[PET-OMat-S (machine-learned potential)] Mn3Pt2 (P4/mmm) (remark: not the ground state): V/N = 14.6 Å³ per atom
[LC-ωPBE] Li2MgHgAs2 (P-4m2): computed Eg (direct) = 4.964 eV
[SevenNet-l3i5 (machine-learned potential)] arsenopyrite-type IrN2, -1.2% strain applied along the [010] axis (remark: without LO-TO splitting): ω_max(Γ) = 819 cm⁻¹
[HSE06] NaLi2MoF6 (R-3), uniaxial ε_[0001] = +3%, ε⊥ = 0: computed E_gap = 4.46 eV
[r2SCAN] CdSnS2 (C2/m), at the lattice parameters of PbSnS2 (remark: without LO-TO splitting): ω_max(Γ) = 221 cm⁻¹
[r2SCAN+SOC] Nb2Pt (I4/mcm), (001) in-plane biaxial strain of +0.8%: V/N = 17.9 Å³ per atom
[r2SCAN+rVV10] Ta8Ge3C (P422): computed E_gap = 0.00 eV
[LAK] Ba3Mg3AsN2H3 (R3): V/N = 19.3 Å³ per atom